Task: estimate the DFT (r2SCAN) result for the NiIrP(210) surface (F$\bar{4}$3m) (no spin).
Answer: work function 5.13 eV

Q: What does r2SCAN with the coupling to phonons give for ZnZr8N4 (I4/m)?
A: The Sommerfeld coefficient γ in r2SCAN, with any correction for spin-orbit coupling is 28.99 mJ/(mol K²).

Q: What does r2SCAN+rVV10 give for silver gallium telluride (AgGaTe$_{2}$) (I$\bar{4}$2d)?
A: The magnetic moment is 0.00 μB per atom.

Q: What does DFT (r2SCAN) give for Pa$_{2}$ZnAl$_{3}$ (P6$_{3}$/mmc)?
A: The density is 8.72 g/cm³, the energy above competing phases is -9 meV/atom, the cohesive energy is 4.47 eV/atom and the states at Fermi level is 0.82 per eV per atom.

Task: estimate the DFT (r2SCAN) result for HgNa2GeO4 (I-4).
Answer: lattice thermal conductivity along a at 300 K by the Boltzmann equation in r2SCAN 1.80 W/(m K), lattice thermal conductivity along b at 300 K by the Boltzmann equation in r2SCAN 1.80 W/(m K), lattice thermal conductivity along c at 300 K by the Boltzmann equation in r2SCAN 1.27 W/(m K), free path beyond which half of the heat is carried at 300 K by the Boltzmann equation in r2SCAN 9.7 nm, mean lattice thermal conductivity with one isotope of each element at 300 K by the Boltzmann equation in r2SCAN 1.63 W/(m K) and share of the heat-carrying phonons' scattering that is by four-phonon collisions at 300 K by the Boltzmann equation in r2SCAN 29.6 %

Task: estimate the DFT (r2SCAN) result for the Mn$_{3}$Co$_{3}$Ga$_{2}$(10$\bar{1}$1) surface (R3m).
Answer: surface energy 2.16 J/m²

Q: What does DFT (r2SCAN) give for HgZn2Te3 (Cc)?
A: The lattice thermal conductivity in its best direction at 300 K by the Boltzmann equation in r2SCAN is 1.90 W/(m K).

Task: estimate the DFT (r2SCAN) result for the Mg$_{7}$Pd$_{2}$Ga$_{2}$(010) surface (C2/m).
Answer: surface energy 0.98 J/m²